DFT results

Pt2Sn3Sb in Pn-3m, No. 224 by r²SCAN => shear modulus μ 12 GPa, Young's modulus (Y) 35 GPa
ScB (scandium monoboride) in R-3m, No. 166 by r2SCAN+rVV10 => incompressibility 118 GPa